Simulation summary

* rhombohedral perovskite lanthanum gallium oxide, gallium-site mercury, 1/6 substitution: HSE06 (remark: doubtful: it includes the strain energy of another functional's geometry) substitution energy 7.4 eV
* Mg3NiO4 (Pm-3m), Fe substituting for Ni, 1 in 8: r2SCAN+rVV10 (remark: doubtful: the run may have ended in a false, metastable or unconverged electronic or spin state) substitution energy 0.5 eV
* YAlGe (I4/mmm, #139), aluminum-site gallium, 1/10 substitution: optB88-vdW (remark: doubtful: it includes the strain energy of another functional's geometry) substitution energy 0.1 eV
* Ag2SnTiS4 (Pmn2_1, #31), tin-site bismuth, 1/4 substitution: r2SCAN substitution energy 1.0 eV
* Ca2SbAt (R-3m, #166), astatine-site sulfur, 1/7 substitution: r2SCAN substitution energy 0.4 eV
* CaMg2N2 (P-3m1), Se substituting for N, 1 in 12: PET-OMat-S (machine-learned potential) substitution energy 0.5 eV
* CsMg2Cd2As3 (Pmmm, #47), cadmium-site indium, 1/8 substitution: optB88-vdW (remark: doubtful: it includes the strain energy of another functional's geometry) substitution energy 0.6 eV
* YCuTe2 (P2/m), P substituting for Te (next to 2 Cu), 1 in 16: r2SCAN substitution energy 0.7 eV
* tetragonal Nb4N3, niobium-site tantalum (5-fold site), 1/20 substitution: MACE-MPA-0 (machine-learned potential) substitution energy -0.1 eV
* dipalladium silicide (P31m, #157), palladium-site gold (4-fold site), 1/18 substitution: HSE06 substitution energy 1.4 eV
* La4GeAs2 (I-42d, #122), germanium-site silicon, 1/4 substitution: PET-OMAD-S (machine-learned potential) substitution energy 0.3 eV
* manganese ditelluride (Cmcm, #63), manganese-site chromium, 1/8 substitution: HSE06 (remark: doubtful: it includes the strain energy of another functional's geometry) substitution energy 0.4 eV